Simulation summary

Formula & System & Method & Si-Si distance at the transition state (a bond that the reaction forms) [Å] & Saddle-point distance R(Si···H) of the bond formed in the reaction [Å] & TS bond length of the scissile Si-H bond [Å] \\
\hline
H-covered Si(111) & reaction SiHCl(g) + H* → SiH2Cl* (insertion in a surface bond) at a surface Si atom, 1.15 nm² cell & r2SCAN+rVV10 & 2.39 & 1.68 & 1.72 \\